tetragonal CuGa₃P₂Te₂ (#115) by DFT-HSE06 -> lowest zone-centre optic mode frequency (negative when imaginary) 50.31 1/cm
tetragonal SrPt₃Ga₄ (#123) by DFT-HSE06 -> lowest zone-centre optic mode frequency (negative when imaginary) 57.63 1/cm
tetragonal ordered Cd₀.₂₅Zn₀.₇₅S (#115) by DFT-PBEsol -> lowest zone-centre optic mode frequency (negative when imaginary) 55.33 1/cm
cubic MgPt₆Pd (#225) by DFT-PBEsol -> lowest zone-centre optic mode frequency (negative when imaginary) 91.26 1/cm, electron-phonon coupling constant λ 0.357, electron mean free path at 300 K 8.202 nm
rhombohedral ordered Ba₀.₅Sr₀.₅Te (#160) by DFT-PBEsol -> lowest zone-centre optic mode frequency (negative when imaginary) 75.25 1/cm
tetragonal RbCl₂ (#139) by WC -> lowest zone-centre optic mode frequency (negative when imaginary) 23.74 1/cm
rhombohedral PbB₂GeO₆ (#148), in the CaB₂GeO₆ lattice by MACE-MPA-0 (machine-learned potential) -> lowest zone-centre optic mode frequency (negative when imaginary) 107.8 1/cm
cubic Co₂LiSn (#225), in the Co₂FeSn lattice by DFT-r2SCAN -> lowest zone-centre optic mode frequency (negative when imaginary) 193.9 1/cm
tetragonal NiAgIn₄ (#123) by DFT-HSE06 -> lowest zone-centre optic mode frequency (negative when imaginary) 69.54 1/cm
orthorhombic CuGeTe (#31) by PET-MAD-S 1.6 (machine-learned potential) -> lowest zone-centre optic mode frequency (negative when imaginary) 66.24 1/cm
tetragonal gadolinium oxyfluoride (#129) by DFT-r2SCAN -> lowest zone-centre optic mode frequency (negative when imaginary) 91.63 1/cm
rhombohedral NaBiZr₂O₆ (#146) by DFT-HSE06 -> lowest zone-centre optic mode frequency (negative when imaginary) 100.7 1/cm